First-principles data

Si: silicon with 1 B and 2 Zn added, and 1 Si removed, in charge state +1, structure 10a521 by r²SCAN -> ΔE vs. initial structure -2.64 eV